Simulation summary

[PBEsol ΔSCF on HSE06 geometries] nitrided SiO2 on Si(001), Si atom (bonded to 2 N at 1.71 to 1.72 Å and 2 Si at 2.32 to 2.37 Å; bonded to the added N; 1.3 Å into the Si from the interface) at a regular Si-Si bond with added N (charge -1; 1.0 Å into the Si from the interface) in a stack (remark: atoms' shifts narrowly missed their lab check; one small model of the interface; the frozen core made Si's shifts 12% too large in test molecules): silicon 2p core-electron binding energy relative to its average inside the Si with the defect absent = 0.20 eV, ΔE_init(Si 2p) relative to the mean binding energy inside the defect-free Si = -0.33 eV, ΔBE(Si 2p), final-state term, w.r.t. mean line inside defect-free Si = 0.53 eV
[r2SCAN+rVV10//rev-vdW-DF2] COH* → CO* + H* step on the (001) face of Al/Cu-terminated η2-CuAl, indexed with b < c < a (remark: not checked against measurements): ΔE of reaction with adsorbates at infinite separation = -0.75 eV
[PBEsol ΔSCF on r2SCAN+rVV10 geometries] clean Ta(110) surface, C atom (bonded to H, N and C, and to Ta of the surface; C-N 1.40 Å, C-C 1.43 Å, C-surface Ta 2.27 Å) of intact adsorbed pyridine, θ = 0.81 nm⁻² (remark: not checked against measurements): core-level C 1s binding-energy shift (relative to C bonded to H, N and C in gaseous pyridine, after adding the adsorbate-free surface's work function) = -1.24 eV
[r2SCAN ΔSCF] amorphous oxide of In and Zn in the atomic ratio 1:5, O atom (of a hydroxyl; neighbours Zn at 1.99 Å (which has 4 O), Zn at 2.04 Å (4 O), Zn at 2.16 Å (5 O); H at 1.024 Å; 1.02 Å from the defect) at interstitial H (charge +1; as a hydroxyl; nearest metals Zn at 2.2 Å, Zn at 2.4 Å, Zn at 2.5 Å, Zn at 2.6 Å and Zn at 3.0 Å) (remark: a learned potential made the glass; includes a lasting rearrangement of the glass; without the cell's charged background, about 0.2 eV higher per unit of positive charge): O 1s BE shift vs. mean O BE of the defect-free film = 1.21 eV
[r²SCAN] amorphous oxide of Ga and Zn in the atomic ratio 1:1, Ga atom (bonded to 4 O; 3.58 Å from the defect) at an O vacancy holding one H (charge +1; as H on metal; the missing O was bonded to 2 Ga and 1 Zn; nearest metals Zn at 1.9 Å, Ga at 2.0 Å, Ga at 3.1 Å, Zn at 3.3 Å and Zn at 3.5 Å) (remark: not checked against measurements; a learned potential made the glass; without the cell's charged background, about 0.2 eV higher per unit of positive charge; with the core hole its sign may differ): initial-state contribution to the Ga 1s binding energy shift from the average over Ga atoms in the defect-free film = 0.44 eV, initial-state chemical shift of the Ga 1s XPS binding energy from the same atom's defect-free value = -0.08 eV
[DD-r2SCAN] Cu2O [Pn-3m], Mg on Cu's site next to a vacancy of Cu, in its lowest form at each charge (remark: not checked against measurements): relaxation volume in charge state 0 = -19.1 Å3, lower bound over defect orientations of the formation energy change per unit tensile biaxial strain in the (001) plane, defect charge 0 = 4 meV/%, largest (most positive or least negative) strain derivative of the formation energy among defect orientations, (001) biaxial tension, q = 0 = 105 meV/%, lowest slope of formation energy vs. tensile strain among defect orientations, uniaxial stress along [110], charge 0 = -4 meV/%, highest slope of formation energy vs. tensile strain among defect orientations, uniaxial stress along [110], charge 0 = 63 meV/%
[PBEsol on HSE06 geometries] m-HfO2, nearest-neighbor N(i)–Sn(Hf) pair, charge +2, spin 1/2, about C1 symmetry, nucleus: Hf with 7 O at 2.02 to 2.24 Å and 1 N at 2.60 Å, 2.6 Å from the atom with the most spin (remark: the isotropic part lacks core polarization): isotropic component of the ¹⁷⁷Hf hyperfine tensor = 12.0 MHz, ¹⁷⁷Hf dipolar HFC A_dip (A∥ = A_iso + 2A_dip) = 0.93 MHz
[r2SCAN+rVV10] short-circuited W(110)/ZrO2(001)/W(110) capacitor with a polar Pca2_1 film, 8 cation planes thick, bcc W strained to fit the film, abrupt single-domain model, polarization counted from cubic fluorite, with 1/2 O removed and 1/2 N added for each outermost cation at its top interface, polarized away from the top interface, at the interface that the polarization points away from (remark: not checked against measurements): height of the film's outermost O atom relative to its last cation plane = 1.73 Å
[r²SCAN] amorphous form of Ga2O3, O atom (bonded to 3 Ga at 1.83 to 2.02 Å), sample 6, generated by quenching, no defect introduced (remark: such values missed their lab check; a learned potential made the glass): oxygen-17 quadrupolar coupling C_Q = 5.59 MHz, η (EFG) = 0.73
[HSE06-D3(BJ)//r2SCAN+rVV10 with a ωB97M-V cluster correction] F-terminated Ge(110) with one F per top-layer Ge atom, etch step (*Ge)GeF3 + Br(g) → *Ge• + GeBrF3(g) (Br• breaking the last Ge-Ge back bond; once the site has reacted with 2 F2), A = 1.36 nm² per surface cell (remark: r2SCAN+rVV10 missed its lab check on barriers; semilocal DFT tends to lower or remove radicals' barriers): activation energy from the adsorbed state = 0.40 eV
[r²SCAN] orthorhombic Si2 Zr1 [Cmcm], one B atom captured by the Zr monovacancy, B (3 Si, 1 Zr neighbours), host Si moved off lattice sites, vacancy formation included, B vs. B2H6 minus released H2, Zr vs. elemental Zr (remark: not checked against measurements): solution energy E_sol excluding zero-point energy = 4.78 eV, heat of solution with zero-point correction = 4.42 eV
[r2SCAN+rVV10 on rev-vdW-DF2 geometries] bare rutile TiO2(110), ordered monolayer of the carboxylic acid C8H8O2 (R-COOH → RCOO* + H*, R = benzyl, H* on a surface anion), 5.23 molecules per nm², 2 per cell (remark: this kind of calculation missed its lab check; sensitive to the slab's thickness; such changes were mostly too negative; not every molecule is bonded to the surface; protons moved, so the layer isn't quite the equation's product): WF shift vs. uncoated substrate (flat-band vacuum-level step) = -1.90 eV
[r2SCAN+rVV10] monoclinic Bi1 Sb1 Te3 [P2/m], Nb(Bi) defect, atomically ordered alloy: shortest Nb–Te bond length, q = +2 = 2.80 Å, Δr(Nb) from the lattice site, q = +2 = 0.18 Å, shortest Nb–Te bond length, q = +1 = 2.81 Å, Δr(Nb) from the lattice site, q = +1 = 0.18 Å, shortest Nb–Te bond length, q = 0 = 2.84 Å, Δr(Nb) from the lattice site, q = 0 = 0.17 Å
[transition-state theory on RPBE with r2SCAN+rVV10's prefactor] single nitrogen adatom on bare WC(0001) ending in W (remark: the same calculation in r2SCAN+rVV10 missed its lab check on barriers): hopping rate per path in the easiest direction at 25 °C = 0.00036 s⁻¹, hopping rate per path in the easiest direction at 100 °C = 0.74 s⁻¹, hopping rate per path in the easiest direction at 250 °C = 4500 s⁻¹, hopping rate per path in the easiest direction at 400 °C = 560000 s⁻¹
[PBE0-D3(BJ)/SMD//B3LYP-D4] the aqueous cleavage of the Ge-F bond of Ge(OH)3-F by HF with H3O⁺, 3 further explicit waters, etchant at 1 mol/L, its parts already together, associative path (remark: this method missed its lab check): Gibbs energy of activation at 25 °C taken as the largest increase from the reactants or any preceding minimum on or off the reaction path = 36.2 kJ mol⁻¹, log10 k (Eyring, per bond, k in s⁻¹, 25 °C, 1 M preassociated etchant) = 6.4
[r2SCAN+rVV10] β-Si3N4(0001) with 6.0 NH2 and 6.0 NH per nm², reaction N-H* + N-B(NH2)2* → (N)2B(NH2)* + NH3 (condensation; following N-H* + BCl3 → N-BCl2* + HCl and then N-BCl2* + NH3 → N-BCl(NH2)* + HCl and then N-BCl(NH2)* + NH3 → N-B(NH2)2* + HCl; the grafted B is bonded to one NH of the surface), 1.50 nm² cell (remark: the saddle covers only part of the step; so low a frequency is only rough): transition-state ν_imag (lower bound) = 89 cm-1
[r²SCAN] cubic Cu [Fm-3m], lanthanum impurity atoms dissolved (remark: this method missed its lab check on differences between solutes): equilibrium vacancy-mechanism diffusion activation energy Q, measured from its lowest-energy site = 1.11 eV
[r2SCAN+rVV10//rev-vdW-DF2] H2 adsorbed on the (10-15) surface of ruthenium precovered with 1.8 dmpd per nm², 1.69 nm² cell, dmpd: 2,4-dimethylpentadienyl (remark: the same calculation in rev-vdW-DF2 missed its lab check on clean surfaces; an adsorbed state may be short-lived; it may split as it lands): E_ad (negative = bound) = -0.71 eV
[optB88-vdW on rev-vdW-DF2 geometries] pristine MgO(100), ordered monolayer of the thiol C6H6S (R-SH → RS* + H*, R = phenyl, H* on a surface anion), molecules packed at 4.55 per nm², 2 to a cell (remark: not checked against measurements; protons moved, so the layer isn't quite the equation's product): ΔE_rxn per molecule (vs uncoated surface + gas, negative if favourable) = -1.05 eV
[r2SCAN on r2SCAN+rVV10 geometries] clean Co(0001) surface, C atom (bonded to 3 H and C) of intact adsorbed BuSH, θ = 1.19 nm⁻² (remark: at best metastable, as a reacted form is lower): ground-state Bader charge of C = 0.01 e
[RPBE on r2SCAN geometries] cubic Al1 Os1 [Pm-3m], vacancy-mediated migration of Na, Al-site substitutional–vacancy pair, vacancy also on the Al site (remark: not checked against measurements; a lower, disordered structure isn't counted; activation energies built on it missed their lab check): migration energy for three-dimensional diffusion = 3.29 eV, peak energy of the highest impurity–vacancy exchange step, measured from the most strongly bound impurity–vacancy pair = 3.29 eV
[HSE06 at r2SCAN's lattice] romarchite (SnO), nearest-neighbor H(i)–Na(Sn) pair, charge 0, C1 symmetry, local vibrational mode: the 2nd highest of 3, a bend or wag of H across its bond to O: harmonic frequency = 928 cm-1
[HSE06] O vacancy near the a-Al2O3/ZnO(11-20) interface, 5.6 Å into the ZnO from interface 2, site bonded to 4 Zn (remark: one site in one model; this method missed its lab check): A_iso(67Zn) of the atom with the highest spin population, q = +1 = 86.1 MHz
[rev-vdW-DF2] sublimation 1/2 Ga2(C7H17N2O)2(Me)4(s) → GaC9H23N2O(g) (C7H17N2O has SMILES CN(C)CC([O-])CN(C)C), molecular crystal, space group P-1, 1 formula unit per primitive cell, hypothetical, built from the In analogue's crystal structure with In swapped out, one ordered configuration of a disordered crystal (remark: this method missed its lab check on differences between like compounds; this functional's sublimation energies depend on the pseudopotentials): ΔH_subl at T = 298 K = 110.6 kJ mol⁻¹
[rev-vdW-DF2] Pd adatom on free-standing monolayer GaS (remark: the same atoms are lower as another defect; such values missed their lab check): acceptor ionization energy (-/0) = 2.24 eV, E_c − ε(-/0) = 0.19 eV, ε(0/-1) − E_vac = -4.20 eV
[harmonic transition-state theory on RPBE//rev-vdW-DF2] surface reaction NH3_ads + Cl_ads → NH2_ads + HCl_ads on Al-terminated NiAl(100) (remark: a lower minimum lies just before the saddle; a reactant or product has no intact minimum): log10 of the forward reaction rate per site in s⁻¹ at unit coverages and 200 °C = -5.8, log10 of the forward reaction rate per site in s⁻¹ at unit coverages and 300 °C = -2.7, log10 of the forward reaction rate per site in s⁻¹ at unit coverages and 400 °C = -0.5
[harmonic transition-state theory on RPBE//rev-vdW-DF2] the reaction Nb(CH3)3Cl2* → Nb(CH3)3Cl* + Cl* on Si-terminated NbSi2(10-12) precovered with 9.8 H per nm², 1.53 nm² cell (remark: the layer rearranges into a higher form than its reference, and a lower one may exist; the saddle has no imaginary mode on a rigid slab; the surface itself rearranges; may be too fast, as any rise to the separated fragments isn't counted; the reactant is unbound in this method, so this means little): log10 of the forward rate constant in s⁻¹ at 200 °C = 9.3, log10 of the forward rate constant in s⁻¹ at 300 °C = 10.0, log10 of the forward rate constant in s⁻¹ at 400 °C = 10.6
[r²SCAN] bixbyite In2O3 [Ia-3], Pt on In's site, S6-symmetric In site, charge +2, 1 unpaired electron (remark: sensitive to a small gap between the defect's levels): Pt–O stretching force constant for the 2 nearest O neighbors = 10.9 eV/Å², radial force constant per pair for the 3rd to 4th shortest Pt–O distances = 10.2 eV/Å², radial spring constant between platinum and the 5th to 6th closest oxygen atoms = 9.9 eV/Å²
[RPBE//r2SCAN+rVV10] otherwise clean Si(001)-2×1, with its top three layers of Ge, reaction Cl* + H* → HCl(g) (recombinative desorption) at the two atoms of one dimer (Ge-Cl and Ge-H), lateral cell area of 2.36 nm² (remark: r2SCAN+rVV10 missed its lab check on barriers): activation energy = 1.44 eV, reverse activation energy from the adsorbed products = 0.17 eV, overall energy barrier including desorption (largest rise from any state to a later one) = 1.44 eV
[B3LYP-D4/C-PCM] the first transition state in the aqueous cleavage of the Si-Si bond of Si(OH)3-SiH2F (a cluster model of silicon) by OH⁻, 3 further explicit waters, etchant at 1 mol/L, associative path; at this point: Si-O forms and H transfer: distance between the central Si and the leaving Si = 2.326 Å, imaginary frequency magnitude = 104 cm-1, internuclear distance of the nascent Si–O bond = 2.472 Å, angle between the incoming and leaving groups at the reaction center = 73 deg
[binary-encounter-Bethe (BEB) theory on G0W0 levels//ωB97X-D3(BJ)] gaseous Si(SiMe3)F2, name: difluoro(trimethylsilyl)silicon (remark: this method missed its lab check): peak electron-impact total ionization cross section (TICS) = 17.7 Å²
[HSE06-D3(BJ)//r2SCAN+rVV10] clean GaAs(111)A-2×2, reaction GaCl(g) → GaCl* (adsorption of a growth species), 1.66 nm² cell (remark: not checked against measurements): energy of the adsorbed system relative to the separated surface and adsorbate = -0.02 eV